Compound; Symmetry; Case; Theory; Remark; Energy per atom relative to the bulk crystal at 0 K [eV/atom]; Effective surface energy γ_eff at 0 K (excess energy per nominal area) [J m⁻²]
nickel disilicide; Fm-3m, #225; substrate-free layer, 3.05 nm thick, parallel to the (110) plane, 16-layer slab; DFT (r2SCAN); not checked against measurements; 0.065; 1.22
TaP; I41md; free-standing 0.57 nm thick (001) film, 4 atomic layers, unlike faces with the top one Ta-terminated; PBEsol on rescaled r2SCAN geometries; not checked against measurements; 0.948; 2.78
Co; P63/mmc; free-standing 0.98 nm diameter [2-1-10] nanowire, 18 atoms per repeat; RPBE on rescaled PBEsol geometries; not checked against measurements; 0.608; 2.21
nickel monoaluminide; Pm-3m, #221; freestanding nanowire (growth direction [110], diameter 0.61 nm), 10-atom Al5Ni5 repeat unit; RPBE on rescaled r2SCAN geometries; not checked against measurements; 1.002; 2.00